Computed values

monoclinic K₄NiPdAs₄ (C2/m) / HSE06 hybrid DFT / calculated energy band gap: 1.5 eV
orthorhombic CrCS (Pmn2₁), (100) slab, film 5.8 angstroms in thickness / DFT (PBE) (remark: doubtful) / calculated energy band gap: 0.0 eV